Calculated properties

orthorhombic Li3Au5 [Cmmm] (slab: large) was studied in r²SCAN, where its adsorption energy of H by r2SCAN equals -0.11 eV and its adsorption energy of S by r2SCAN equals -1.06 eV.